Simulation summary

With r2SCAN, we obtain for Hf1 Tc1 Ti1 (Cmcm, no. 63) a magnetization M of 0.00 μB/atom.
With r²SCAN+D4, we obtain for I1 O1 Sb1 (P4/nmm, no. 129) a magnetization M of 0.00 μB/atom.